Calculated properties

formula & space group & case & functional & remark & result \\
\hline
Ga1 In1 O4 Zn1 & P2/m, #10 & $\mathrm{Mg_{Zn}}$–$\mathrm{W_{In}}$ pair, Ga and Zn ordered in rows, charge +3, on the In site with 6 O at 2.15 to 2.21 Å, atom: O with 1 W at 1.88 Å, 1 Mg at 2.09 Å and 1 In at 2.32 Å, 1.9 Å from the defect & PBEsol ΔSCF on r²SCAN geometries & such values missed their lab check & core-level O 1s binding-energy shift (relative to the same site in the perfect crystal) 1.44 eV; core-level O 1s binding-energy shift (relative to the mean over O's sites in the perfect crystal) 1.21 eV \\
hydroxylated monoclinic ZrO$_2$($\bar{1}$11) surface (4.5 bridging OH/nm²) & - & O atom (in Cl2HHfO; bonded to H and Hf, and to Zr of the surface) of the adsorbed product of the step O-HfCl3* + H2O → O-HfCl2(OH)* + HCl (earlier: HfCl4 binds at O-H and loses Cl as HCl), at a coverage of 0.75/nm² & HSE06 ΔSCF on r²SCAN+rVV10 geometries & not checked against measurements; the product may have lower forms & core-level O 1s binding-energy shift (relative to O bonded to 2 H in gaseous H2O) -3.95 eV \\
β-Si3N4(0001) with 6.0 NH2 and 6.0 NH per nm² & - & O atom (in C5H7O2, which has no bond to the surface; bonded to C; accepting 3 H bonds from N; one of 2 alike) of reacted acetylacetone (enol) (split into C5H7O2 (with no bond to the surface) and H (on N)), coverage 0.67 per nm² & r²SCAN ΔSCF on r²SCAN+rVV10 geometries & not checked against measurements; other products may be lower & core-level O 1s binding-energy shift (relative to O bonded to C in gaseous Hacac) -2.60 eV; initial-state part of the O 1s shift (relative to O bonded to C in gaseous Hacac) -1.42 eV; final-state (screening) part of the O 1s shift (relative to O bonded to C in gaseous Hacac) -1.18 eV \\
amorphous 10:1:1 indium-gallium-zinc oxide & - & O atom (of a hydroxyl; neighbours In at 2.24 Å (which has 5 O), In at 2.29 Å (6 O), In at 2.34 Å (6 O); H at 0.974 Å; 0.97 Å from the defect) at interstitial H (charge +1; as a hydroxyl; nearest metals In at 2.6 Å, In at 2.7 Å, In at 2.8 Å, Ga at 3.0 Å and In at 3.2 Å) & LAK ΔSCF on r²SCAN geometries & a learned potential made the glass; without the cell's charged background, about 0.2 eV higher per unit of positive charge & core-level O 1s binding-energy shift (relative to its element's mean in the defect-free film) 2.48 eV \\
Al$_2$O$_3$-covered, indium-terminated InP(001) & - & O atom (bonded to 2 Al at 1.72 to 1.81 Å with an angle of 137°; 2.7 Å into the amorphous Al2O3 from the interface) in a stack & HSE06 ΔSCF & atoms' shifts narrowly missed their lab check; one small model of the interface & core-level O 1s binding-energy shift (relative to the mean line inside the amorphous Al2O3) -1.46 eV \\
amorphous Ga-Zn-O with Ga:Zn = 1:2 & - & O atom (of a hydroxyl; neighbours Ga at 1.92 Å (which has 4 O), Zn at 2.08 Å (4 O), Zn at 2.22 Å (5 O); H at 0.970 Å; 0.97 Å from the defect) at interstitial H (charge +1; as a hydroxyl; nearest metals Ga at 2.4 Å, Zn at 2.5 Å, Zn at 2.6 Å, Ga at 2.8 Å and Zn at 3.1 Å) & r²SCAN ΔSCF & a learned potential made the glass; without the cell's charged background, about 0.2 eV higher per unit of positive charge & core-level O 1s binding-energy shift (relative to its element's mean in the defect-free film) 2.35 eV \\
SiO$_2$/Si(001) (model 2) & - & O atom (bonded to 2 Si at 1.61 to 1.66 Å with an angle of 148°; 3.4 Å from the defect's centre; 1.3 Å into the amorphous SiO2 from the interface) at a Si dangling bond (backed by three Si, a model of the Pb1 centre) (charge -1; 0.9 Å into the Si from the interface) in a stack & HSE06 ΔSCF & atoms' shifts narrowly missed their lab check; one small model of the interface & core-level O 1s binding-energy shift (relative to the mean line inside the amorphous SiO2 without the defect) -1.06 eV \\
Si(110)/SiO$_2$/HfO$_2$ stack & - & O atom (bonded to 3 Hf at 2.08 to 2.21 Å; 0.8 Å into the amorphous HfO2 from the SiO2/HfO2 interface nearest the channel's lower face) in a stack & r²SCAN ΔSCF on HSE06 geometries & atoms' shifts narrowly missed their lab check; one small model of the interface; includes this model's interface dipole & core-level O 1s binding-energy shift (relative to the mean line inside the amorphous SiO2 on the channel's upper face) -1.51 eV \\
Al$_2$O$_3$/Al$_{0.25}$Ga$_{0.75}$N(0001) stack & - & O atom (bonded to 3 Al at 1.77 to 2.01 Å; 4.5 Å from the defect's centre; 5.1 Å into the amorphous Al2O3 from the interface at the N face (000-1) of Al0.25Ga0.75N) at an O vacancy (charge +2; 3.2 Å into the amorphous Al2O3 from the interface at the N face (000-1) of Al0.25Ga0.75N) in a stack & HSE06 ΔSCF & atoms' shifts narrowly missed their lab check; one small model of the interface; the glass has partly ordered; includes a wider rearrangement of the stack; atoms move off their sites & core-level O 1s binding-energy shift (relative to the same atom without the defect) 0.01 eV \\
amorphous SiO2 with 4.1 OH per nm² & - & O atom (in a molecule with no bond to the surface; bonded to C and Si; accepting an H bond from O) of intact adsorbed (3-aminopropyl)triethoxysilane, coverage 0.69 per nm² & PBEsol ΔSCF on r²SCAN+rVV10 geometries & not checked against measurements; one small patch, and a learned potential made the glass; the surface is metastable, as it has a lower form & core-level O 1s binding-energy shift (relative to O bonded to C and Si in gaseous APTES) 0.90 eV \\
m-HfO$_2$(001)/a-SiO$_2$ heterostructure & - & O atom (bonded to 2 Si at 1.63 to 1.64 Å with an angle of 142°; 5.1 Å into the amorphous SiO2 from the interface) in a stack & HSE06 ΔSCF & atoms' shifts narrowly missed their lab check; one small model of the interface; includes this model's interface dipole & core-level O 1s binding-energy shift (relative to the mean line inside the monoclinic HfO2) 2.00 eV \\
amorphous In-Zn-O with In:Zn = 5:1 & - & O atom (neighbours In at 2.08 Å (which has 5 O), In at 2.21 Å (6 O), In at 2.28 Å (6 O), In at 2.61 Å (5 O); 3.07 Å from the defect) at an O vacancy holding one H (charge +1; as H on metal; the missing O was bonded to 3 In; nearest metals In at 2.1 Å, In at 2.3 Å, In at 2.5 Å, In at 3.1 Å and In at 3.2 Å) & LAK ΔSCF on r²SCAN geometries & not checked against measurements; a learned potential made the glass; without the cell's charged background, about 0.2 eV higher per unit of positive charge & core-level O 1s binding-energy shift (relative to its element's mean in the defect-free film) -0.21 eV \\
(010)-oriented monoclinic HfO$_2$ between (110)-oriented molybdenum electrodes with an additional 5.6 oxygen atoms per square nanometre & - & O atom (bonded to 1 Mo at 2.02 Å and 2 Hf at 2.04 to 2.05 Å; 1.9 Å into the monoclinic HfO2(010) from the electrode's outer plane) in a stack & r²SCAN ΔSCF & atoms' shifts narrowly missed their lab check; one small model of the interface; the shift's zero is unsure by a few tenths of an eV & core-level O 1s binding-energy shift (relative to the mean line 3 to 5.5 Å from the metal in the monoclinic HfO2(010)) -0.61 eV \\
TiN(001)–amorphous HfO$_2$–TiN(001) junction with O added at an areal density of 5.2 nm⁻² & - & O atom (bonded to 3 Hf at 2.08 to 2.21 Å; 2.0 Å from the defect's centre; 5.0 Å into the amorphous HfO2 from the electrode's outer plane) at an O vacancy (4.2 Å into the amorphous HfO2 from the electrode's outer plane) in a stack & r²SCAN ΔSCF & atoms' shifts narrowly missed their lab check; one small model of the interface; the stack has a lower, rebuilt form; includes a wider rearrangement of the stack; the shift's zero is unsure by a few tenths of an eV & core-level O 1s binding-energy shift (relative to the mean line 3 to 5.5 Å from the metal in the amorphous HfO2 without the defect) 0.12 eV \\
clean Ru(0001) & - & O atom (in OS; bonded to S, and to Ru of the surface) of reacted SOCl2 (split into OS (on Ru) and 2 × Cl (on Ru)), at a coverage of 0.99/nm² & RPBE ΔSCF on r²SCAN+rVV10 geometries & not checked against measurements; other products may be lower & core-level O 1s binding-energy shift (relative to O bonded to S in gaseous SOCl2, after adding the adsorbate-free surface's work function) -4.31 eV \\
zincite (ZnO) & - & $\mathrm{Sn_{Zn}}$–$\mathrm{v_{Zn}}$ pair, charge 0, atom: O with 1 Sn at 1.93 Å and 2 Zn at 1.95 Å, 1.9 Å from the defect & PBEsol ΔSCF on r²SCAN geometries & such values missed their lab check & core-level O 1s binding-energy shift (relative to the perfect crystal) 0.06 eV \\
Hf1 O4 Zr1 & Pc, #7 & $\mathrm{Al_{Zr}}$–$\mathrm{v_{O}}$ pair, polar orthorhombic phase, Hf and Zr in alternate (001) planes, charge -1, on the O site with 2 Hf at 2.12 to 2.24 Å and 2 Zr at 2.15 to 2.26 Å, atom: O with 1 Al at 1.94 Å, 2 Hf at 2.05 to 2.24 Å and 1 Zr at 2.59 Å, 1.9 Å from the defect & r²SCAN ΔSCF & such values missed their lab check & core-level O 1s binding-energy shift (relative to the same site in the perfect crystal) -0.52 eV; core-level O 1s binding-energy shift (relative to the mean over O's sites in the perfect crystal) -0.31 eV; initial-state part of the O 1s shift (relative to the same site in the perfect crystal) -0.56 eV; final-state (screening) part of the O 1s shift (relative to the same site in the perfect crystal) 0.04 eV \\
GaN(10$\bar{1}$0) slab with each top Ga terminated by a single NH$_2$ and each top N by a single H & - & O atom (in ClMoO2; bonded to Mo; accepting an H bond from N) of the adsorbed product of the step N-H* + MoO2Cl2 → N-MoO2Cl* + HCl, at a coverage of 1.01/nm² & r²SCAN ΔSCF on r²SCAN+rVV10 geometries & not checked against measurements; the product may have lower forms & core-level O 1s binding-energy shift (relative to O bonded to Mo in gaseous MoO2Cl2) -4.12 eV; initial-state part of the O 1s shift (relative to O bonded to Mo in gaseous MoO2Cl2) -2.52 eV; final-state (screening) part of the O 1s shift (relative to O bonded to Mo in gaseous MoO2Cl2) -1.60 eV \\
hydroxylated (0001) surface of hexagonal La$_2$O$_3$ with 10.0 OH groups per nm² & - & O atom (in CH3O3S; bonded to S; accepting an H bond from O) of the adsorbed product of the step OH* + MeSO3H → O3SMe* + H2O, at a coverage of 0.83/nm² & PBEsol ΔSCF on r²SCAN+rVV10 geometries & its lab check passed, but had no case like this; one of several forms of this termination; the surface is metastable, as it has a lower form; the substrate's O line converged slowly; the product may have lower forms; a little less sure, as it converged slowly & core-level O 1s binding-energy shift (relative to the substrate's own line) 3.77 eV \\
amorphous In-Ga-O with In:Ga = 1:1 & - & O atom (neighbours Ga at 1.90 Å (which has 5 O), In at 2.20 Å (5 O), In at 2.23 Å (6 O), In at 2.34 Å (5 O); 3.64 Å from the defect) at an O vacancy holding one H (charge -1; as H on metal; the missing O was bonded to 1 In and 2 Ga; nearest metals Ga at 1.9 Å, Ga at 2.0 Å, In at 2.2 Å, In at 3.1 Å and Ga at 3.2 Å) & r²SCAN ΔSCF & not checked against measurements; a learned potential made the glass; it may ionize in a larger cell; metals trap two of the electrons, and in HSE06 such forms are almost never as stable as charge +1; without the cell's charged background, about 0.2 eV higher per unit of positive charge & core-level O 1s binding-energy shift (relative to its element's mean in the defect-free film) -0.49 eV \\
amorphous 1:3:2 indium-gallium-zinc oxide & - & O atom (neighbours Ga at 1.88 Å (which has 4 O), Ga at 1.91 Å (4 O), Ga at 1.96 Å (5 O)), quenched sample no. 4, free of defects & HSE06 ΔSCF on r²SCAN geometries & not checked against measurements; a learned potential made the glass & core-level O 1s binding-energy shift (relative to its element's mean in the defect-free film) 0.10 eV \\
alpha-Al$_2$O$_3$ & R$\bar{3}$c, #167 & $\mathrm{S_{O}}$ defect, charge 0, atom: O with 4 Al at 1.80 to 2.04 Å, 3.8 Å from the defect & PBEsol ΔSCF on r²SCAN geometries & such values missed their lab check & core-level O 1s binding-energy shift (relative to the perfect crystal) 0.32 eV \\
tetragonal SrTiO$_3$ & - & $\mathrm{W_{Ti}}$ defect, charge +2, atom: O with 1 W at 1.91 Å, 1 Ti at 2.08 Å and 4 Sr at 2.72 to 2.92 Å, 1.9 Å from the defect & r²SCAN ΔSCF & such values missed their lab check & core-level O 1s binding-energy shift (relative to the same site in the perfect crystal) 0.69 eV; core-level O 1s binding-energy shift (relative to the mean over O's sites in the perfect crystal) 0.69 eV; initial-state part of the O 1s shift (relative to the same site in the perfect crystal) 0.65 eV; final-state (screening) part of the O 1s shift (relative to the same site in the perfect crystal) 0.04 eV \\
Si$_4$O$_5$N$_2$/Si(001) & - & O atom (bonded to 1 B at 1.37 Å and 1 Si at 1.68 Å with an angle of 150°; bonded to the added B; 0.7 Å into the amorphous Si4O5N2 from the interface) at a Si dangling bond (backed by two N and one O) with B in place of the Si (charge 0; 1.6 Å into the amorphous Si4O5N2 from the interface) in a stack & PBEsol ΔSCF on HSE06 geometries & atoms' shifts narrowly missed their lab check; one small model of the interface & core-level O 1s binding-energy shift (relative to the mean line inside the amorphous Si4O5N2 without the defect) -0.55 eV; initial-state part of the O 1s shift (relative to the mean line inside the amorphous Si4O5N2 without the defect) 0.35 eV; final-state (screening) part of the O 1s shift (relative to the mean line inside the amorphous Si4O5N2 without the defect) -0.90 eV \\